| compound | symmetry | system | functional | remark | result |
|---|---|---|---|---|---|
| a-InGaO (In:Ga = 1:1) | - | O atom (bonded to 3 In and 1 Ga; 3.10 Å from the defect) at an O vacancy holding one H (charge +1; as H on metal; the missing O was bonded to 2 In and 2 Ga; nearest metals In at 2.2 Å, Ga at 2.4 Å, Ga at 2.4 Å, In at 2.8 Å and Ga at 3.4 Å) | DFT (r2SCAN) | not checked against measurements; a learned potential made the glass; without the cell's charged background, about 0.2 eV higher per unit of positive charge; with the core hole its sign may differ | O 1s BE shift (initial state only) vs. mean O BE of the defect-free film 0.42 eV; defect-induced initial-state shift in the O 1s binding energy of the same atom 0.00 eV |
| reaction Rh(acac)(CO)2(g) + 3 N2O(g) → Rh(s) + 7 CO(g) + 7/2 H2(g) + 3 N2(g) | - | acac: acetylacetonate | CCSD(T) with measured sublimation enthalpies | - | 298 K reaction enthalpy -4.18 eV |
| the reaction RuH(PF2)2(PF3)* → RuH(PF2)2* + PF3* on Ru(0001) | - | - | RPBE//rev-vdW-DF2 | this method puts whole depositions too far uphill | ΔEr (each adsorbed species calculated separately) 0.20 eV |
| tausonite (SrTiO3) | - | point defect Co_i | DD-RSH-CAM | a lower state may be missing; a further charge may be stable; this method missed its lab check | lower limit of the stable charge states 0.00 e |
| (0001) surface of β-Si3N4 with 6.0 OH and 6.0 NH groups per square nanometre | - | (2,4-dimethylpentadienyl)(ethylcyclopentadienyl)ruthenium adsorbed, 1.50 nm² of surface per supercell | transition-state theory on rev-vdW-DF2//r2SCAN+rVV10 | not checked against measurements; the slab has a lower form | molecular desorption activation energy from the local Arrhenius slope at 250 °C 0.75 eV; log10 of the molecular desorption rate constant in s⁻¹ at 150 °C 9.1; log10 of the molecular desorption rate constant in s⁻¹ at 250 °C 10.8; log10 of the molecular desorption rate constant in s⁻¹ at 350 °C 11.9; log10 of the molecular desorption rate constant in s⁻¹ at 450 °C 12.7 |
| polar o-phase (Pca21) HfO2 (001) film with 6 layers of metal ions and vacuum on both sides | - | polar axis ∥ c, NH3 coverage of 1 per 26 Å² cell on each face, face signs from as-cut P | HSE06 on r2SCAN+rVV10 geometries | not checked against measurements; the film left that phase as it relaxed, and what it became depends on the search | slab energy in excess of the bulk crystal and free NH3 at 0 K, divided by the total area of both surfaces 0.874 J/m2; formation energy relative to monoclinic P21/c bulk and gas-phase NH3 at 0 K 310.8 meV per cation |
| Al_6 cluster on the bare buckled-dimer Ge(100) surface in its p(2×2) cell | - | most stable configuration found, no reaction with the surface | rev-vdW-DF2 | the same calculation in r2SCAN+rVV10 missed its lab check; may include a change of the surface itself; a larger cell may hold a lower, longer shape; rests on an intact structure that is metastable against reacting with the surface; the flat form isn't level | energy to remove one atom from the cluster as an isolated adatom 0.12 eV |
| WSe2–MoSe2 bilayer stacked AbA–BaB with the upper MoSe2 layer rotated in plane by 180° | - | sites lettered from the bottom, anions in capitals, strained to a common lattice, in an applied vertical field D/ε0, positive upward, atoms held fixed, steps are vacuum above minus below, without the applied field's own drop | rev-vdW-DF2 | not checked against measurements | electrostatic potential jump at a displacement field of -2 V/nm -2310.8 mV; electrostatic potential jump at a displacement field of -1 V/nm -1175.1 mV; electrostatic potential jump at a displacement field of -0.4 V/nm -493.5 mV; electrostatic potential jump at a displacement field of 0 V/nm -39.7 mV; electrostatic potential jump at a displacement field of 0.4 V/nm 414.3 mV; electrostatic potential jump at a displacement field of 1 V/nm 1095.4 mV |
| amorphous MoO3 with 4.1 OH per nm² (a model of molybdenum's native oxide) | - | reaction Ru(tmm)(CO)3 → Ru(tmm)(CO)2* + CO (Ru(tmm)(CO)3 = tricarbonyl(trimethylenemethane)ruthenium) at a full inhibitor layer of (dimethylamino)trimethylsilane (bound by SiMe3(NMe2) + H* → SiC3H9* + C2H7N; 2.7 per nm²), less one molecule per cell,, 1.46 nm² cell, gas at 10 Pa | transition-state theory on optB88-vdW//r2SCAN+rVV10 | not checked against measurements; a structure isn't fully relaxed; from a constrained structure, not a true saddle; one patch of a glass that a learned potential made; with estimated vibrations | base-10 logarithm of the per-site net rate in s⁻¹ at 150 °C, assuming no competing reactions -9.6; base-10 logarithm of the per-site net rate in s⁻¹ at 250 °C, assuming no competing reactions -7.8; base-10 logarithm of the per-site net rate in s⁻¹ at 350 °C, assuming no competing reactions -6.6 |
| amorphous 4:1:1 indium-gallium-zinc oxide | - | In atom (bonded to 5 O; 3.62 Å from the defect) at an O vacancy holding two H (charge 0; as two H on metals; the missing O was bonded to 3 In and 1 Zn; nearest metals In at 2.1 Å, In at 2.1 Å, In at 2.1 Å, In at 3.3 Å and In at 3.8 Å) | DFT (r2SCAN) | such values missed their lab check, which had only other elements; a learned potential made the glass; includes a lasting rearrangement of the glass | nuclear quadrupole interaction constant C_Q(¹¹⁵In) 180 MHz; EFG tensor asymmetry 0.71 |
| otherwise H-saturated Si(001)(2×1) containing rebonded SB steps | - | reaction C2H2(g) → C2H2* (addition to dangling bonds; one C atom bonds to each site) at the two atoms of the upper terrace's last dimer (bare Si and bare Si), slab model with a 4.73 nm² lateral cell | HSE06-D3(BJ)//r2SCAN+rVV10 | not checked against measurements | reaction energy with the separated reactants as the zero of energy, to the product -3.17 eV |
| N3≡Ga• dangling bond near the SiO2/GaN polar-face interfaces | - | at a depth of 0.6 Å in GaN, measured from interface 1 between its Ga face (0001) and SiO2 | hybrid DFT (HSE06) | one site in one model | total spin magnetic moment (q = 0) 1 μB; shortest bond distance from the Ga atom, to a neighbouring N, charge state 0 1.983 Å; IAO-based partial atomic charge on Ga at total charge 0 0.60 e; highest Hirshfeld atomic spin density, on Ga, q = 0 0.50 μB |
| hexagonal La2O3 | P-3m1 | C on O's site, charge -1, spin 1/2, on the O site with 6 La at a mean 2.73 Å, about D3d symmetry, nucleus: La with 6 O at 2.39 to 2.78 Å and 1 C at 2.73 Å, 2.73 Å from the atom with the most spin, mean of 6 alike | PBEsol on HSE06 geometries | - | net unpaired spin inside the atomic Voronoi polyhedron 0.024 electrons |
| the reaction Ir(C2H4)2(acac)* + O* → Ir(CH3C(O)CC(CH3)O)(C2H4)2* + OH* on Ir(111) | - | acac: acetylacetonate | rev-vdW-DF2 | this method puts whole depositions too far uphill | ΔEr (each adsorbed species calculated separately) -0.19 eV |
| hydroxylated wurtzite ZnO(0001), with 5.6 bridging OH per nm² | - | Cl atom (in AlCl2; bonded to Al, and to Zn of the surface) of the adsorbed product of the step O-H* + AlCl3 → O-AlCl2* + HCl, coverage 0.92 per nm² | r2SCAN on r2SCAN+rVV10 geometries | the slab has an unscreened polarization field; the product may have lower forms | ground-state QTAIM charge of Cl -0.78 e; final-state partial charge on Cl from Bader analysis, including the charge of the core hole -0.03 e; adsorbate's uptake of Bader electrons in response to core ionisation (overstates the charge transfer) 0.20 |
| non-crystalline SiO2 with 4.1 surface OH groups per square nanometer | - | tetrakis(dimethylamido)hafnium adsorbed on a full inhibitor layer of trimethoxy(propyl)silane (bound by Si(nPr)(OMe)3 + H* → SiC5H13O2* + CH4O; 2.8 per nm²), surface cell area 1.45 nm², p = 10 Pa | transition-state theory on rev-vdW-DF2//r2SCAN+rVV10 | not checked against measurements; one patch of a glass that a learned potential made; the slab has a lower form; with estimated vibrations | log10 of the equilibrium site occupancy (fraction of sites) by the intact molecule at 250 °C, neglecting reactions -10.0 |
| a-GaZnO (Ga:Zn = 2:1) | - | Zn atom (neighbours O at 1.93, 1.98, 2.04 and 2.09 Å; nearest metal Ga at 2.81 Å; 4.63 Å from the defect) at an O vacancy (charge +1; the missing O was bonded to 2 Ga and 1 Zn; nearest metals Ga at 1.9 Å, Zn at 2.3 Å, Ga at 2.4 Å, Ga at 2.9 Å and Ga at 3.3 Å) | LAK on r2SCAN geometries | a learned potential made the glass; this form is never the stable one in HSE06 | spin-up minus spin-down s-electron count in the atomic PAW sphere 0.002 electrons; atomic p spin population (PAW sphere) 0.000 electrons; local d spin magnetization in the PAW sphere 0.003 electrons |
| the third transition state in the aqueous cleavage of the Si-N bond of SiF3-NHSi(OH)3 (a cluster model of silicon nitride) by HF | - | 3 further explicit waters, etchant at 1 mol/L, associative path; at this point: Si-O forms | ωB97M-V/SMD//B3LYP-D4 | - | Si(central)–N(leaving) Wiberg index 0.46; IAO net charge q(Si) of the central atom 2.05 e; leaving N atom charge (IAO) -0.97 e; Si-O WBO (bond being formed) 0.06 |
| aqueous Si(OH)F2-F + OH⁻ reaction (Si-F bond broken) | - | with 3 extra explicit water molecules and 1 M etchant, via an associative route | PBE0-D3(BJ)/SMD//B3LYP-D4 | this method missed its lab check | maximum Gibbs energy rise from the reactants or any minimum to a later transition state at 25 °C 46.8 kJ/mol; lg(k/s⁻¹) per bond from Eyring theory at 25 °C and c(etchant) = 1 mol/L 4.6 |
| diamond-structure Ge (Fd-3m) in which In replaces 0.463% of the atoms (N_In = 2.0×10²⁰ cm⁻³) | - | non-SOC calculation, ordered array of neutral impurities, host at its undoped r2SCAN lattice constants, conduction band edge defined at L | LAK on r2SCAN geometries | not checked against measurements | Fermi level position below the valence band maximum 0.143 eV; conduction band edge energy measured from the Fermi level 0.867 eV |
| a-InGaO (In:Ga = 1:2) | - | O atom (bonded to 2 In and 2 Ga; 3.31 Å from the defect) at interstitial H (charge +1; as a hydroxyl; nearest metals Ga at 2.4 Å, In at 2.5 Å, Ga at 2.6 Å, In at 2.7 Å and Ga at 2.8 Å) | HSE06 on r2SCAN geometries | such values missed their lab check; a learned potential made the glass | ¹⁷O QCC (C_Q) -1.18 MHz |
| reaction cyclo[CH(SiH3)CHCHCHCH]* → cyclo[CH(SiH2)CHCHCHCH]* + H* on Si-terminated TiSi(210) (axes b < c < a) | - | - | harmonic transition-state theory on r2SCAN+rVV10//rev-vdW-DF2 | the same calculation in rev-vdW-DF2 missed its lab check on barriers | log10 of the forward rate constant in s⁻¹ at 200 °C 11.5; log10 of the forward rate constant in s⁻¹ at 300 °C 11.8; log10 of the forward rate constant in s⁻¹ at 400 °C 12.0; log₁₀(k_−1/s⁻¹), reverse step, per site with θ = 1 for each reacting adsorbate, T = 300 °C 10.8; log10 of the reactive uptake coefficient per gas-surface collision at T = 300 °C 0.0 |
| the aqueous reaction HCl + Sn(OH)2(CH3)(OSn(OH)3) → Sn(OH)3(CH3) + SnCl(OH)3 | - | undissociated molecules at 1 mol/L in pure water, no explicit solvent | ωB97M-V/SMD//B3LYP-D4 | checked against only a few measurements | ΔrG(25 °C) -60.9 kJ/mol; ΔE_rxn (electronic) -46.4 kJ/mol |
| amorphous Ga-Zn oxide (Ga:Zn = 1:5) | - | O atom (bonded to 2 Ga and 1 Zn; 2.47 Å from the defect) at interstitial H (charge -1; as a hydroxyl; nearest metals Zn at 2.2 Å, Ga at 2.3 Å, Zn at 2.5 Å, Zn at 2.6 Å and Zn at 2.7 Å) | HSE06 on r2SCAN geometries | such values missed their lab check; a learned potential made the glass; metals trap two of the electrons, and in HSE06 such forms are almost never as stable as charge +1; includes a lasting rearrangement of the glass | ¹⁷O QCC (C_Q) 5.30 MHz |